Simulation summary

Sr5Si3 (space group I4/mcm) / DFT (r2SCAN) / calculated Eg: 0.00 eV